Simulation summary

| formula | case | method | remark | result |
|---|---|---|---|---|
| an adlayer of atomic H on Al-terminated γ-TiAl(110) | 1.37 nm² cell | rev-vdW-DF2 | not checked against measurements | adlayer formation energy per adsorbate at 0.7/nm², with gas-phase H2 as the reference state -0.57 eV; adlayer formation energy per adsorbate at 2.2/nm², with gas-phase H2 as the reference state -0.58 eV; adlayer formation energy per adsorbate at 4.4/nm², with gas-phase H2 as the reference state -0.55 eV; adlayer formation energy per adsorbate at 6.6/nm², with gas-phase H2 as the reference state -0.50 eV; adlayer formation energy per adsorbate at 8.8/nm², with gas-phase H2 as the reference state -0.44 eV; adlayer formation energy per adsorbate at 11.0/nm², with gas-phase H2 as the reference state -0.38 eV |
| an adlayer of OH on Si-terminated C54-TiSi2(111) | 1.36 nm² cell | RPBE//rev-vdW-DF2 | not checked against measurements; the surface itself rearranges; lies above a mixture of thinner and denser layers in rev-vdW-DF2 | E_form per adsorbate (mean, 2.2 nm⁻², reference states H2O(g), H2(g)) -0.61 eV; E_form per adsorbate (mean, 4.4 nm⁻², reference states H2O(g), H2(g)) -0.64 eV |
| CH3O/PtSi(011), Si-terminated (axes b < a < c) | surface cell area 1.58 nm² | optB88-vdW//rev-vdW-DF2 | not checked against measurements; the surface itself rearranges; at best metastable in rev-vdW-DF2; may be far too high, as forms that rebuild the surface were set aside | mean formation energy per adsorbate at 8.9 per nm², referenced to CH4(g), H2O(g) and H2(g) 0.00 eV |
| an adlayer of atomic N on Si-terminated TaSi2(10-12) | 1.53 nm² cell | RPBE//rev-vdW-DF2 | not checked against measurements | adlayer formation energy per adsorbate at 0.7/nm², with gas-phase N2 as the reference state -0.88 eV; adlayer formation energy per adsorbate at 2.0/nm², with gas-phase N2 as the reference state -0.81 eV |